Simulation summary

Rh(111) (clean surface), surface Rh atom (bonded to H and 9 Rh; level with the adsorbate-free surface's top heavy atom; one of 6 alike) beside reacted GeH4 (split into GeH (on Rh) and 3 × H (on Rh)), adsorption density 1.01 nm⁻² | r2SCAN ΔSCF on r2SCAN+rVV10 geometries (remark: its lab check passed, but had no case like this; other products may be lower) | rhodium 3d5/2 electron binding energy below the Fermi level after calibration against a single experimental peak 306.84 eV | ΔEB(Rh 3d5/2) relative to the substrate line -0.38 eV | Rh 3d5/2 XPS shift due to initial-state effects, measured from the substrate's own peak -0.43 eV | Rh 3d5/2 XPS shift due to final-state effects, measured from the substrate's own peak 0.05 eV